First-principles data

compound & symmetry & system & functional & E$_{form}$ [eV] \\
\hline
CsMn(SCN)3 & P21/c & neutral Cs vacancy, Cs-rich & r²SCAN & 3.8 \\